Calculated properties

Hf2Zr2SnS10 (P-3m1) (-0.75% biaxial strain in the (0001) plane) was studied in PBE+D3(BJ), where its (0001) out-of-plane strain equals 0.331 %.